Computed values

## Mg$_8$Mn$_3$O$_{11}$ (space group No. 166)
r²SCAN+U results
calculated min. direct gap: 3.27 eV

## (010) NbV$_2$C surface (space group No. 63)
r2SCAN results
surface energy: 2.83 J/m2

## Dy$_3$CrS$_6$ (space group No. 58)
HSE06 results
remark: 4f levels left out
calculated bandgap energy: 1.14 eV

## Sr$_2$Zn$_3$Si (space group No. 69)
r2SCAN results
calculated bandgap energy: 0.00 eV

## Nb3N2 (space group R-3c), (01-15) surface
r2SCAN results
electron work function: 3.40 eV

## tetragonal sodium tantalum oxide
evGW0 results
calculated bandgap energy: 4.42 eV
observed: NaTaO3 (orthorhombic perovskite, Pnma): band gap 4.0 eV

## Al11O15N (space group Cm)
the RPA on the volume (on r²SCAN's orbitals) results
V$_0$ (RPA): 9.30 Å³/atom

## Ag$_2$BeSnS$_4$ (space group No. 82)
G0W0 with spin-orbit coupling results
calculated bandgap energy: 2.16 eV

## magnesium zirconium trioxide (space group No. 148)
derived from the RPA on formation and cohesion (on r²SCAN's orbitals) results
ΔE$_f$ per O atom (RPA): -5.60 eV

## SrMg$_2$N$_2$ (space group No. 164)
r²SCAN+rVV10 results
calculated bandgap energy: 2.42 eV

## NaGdCu$_2$F$_8$ (space group No. 97)
r²SCAN+U results
E$_f$: -2.93 eV atom⁻¹

## MnP-type platinum monosilicide
r2SCAN results
mass density: 12.29 g/cm3
energy above the lowest-energy combination of other phases: -32 meV/atom
atomisation energy per atom: 5.86 eV atom⁻¹
electronic density of states at the Fermi level N(E$_F$): 0.22 per eV per atom
observed: density 12.4 g/cm³ (orthorhombic, 298 K)

## magnesium thioaluminate (space group No. 62)
r2SCAN results
E$_f$: -1.40 eV atom⁻¹

## Hg3In2Te6 (space group C2)
r²SCAN+rVV10 results
mass density: 6.95 g/cm3
energy above the lowest-energy combination of other phases: 2 meV/atom
atomisation energy per atom: 2.35 eV atom⁻¹

## Li$_3$LaAs$_2$ (space group No. 164)
HSE06 results
magnetization M: 0.00 μB per atom

## full-Heusler Co$_2$FeAl
r2SCAN results
bulk modulus B: 204 GPa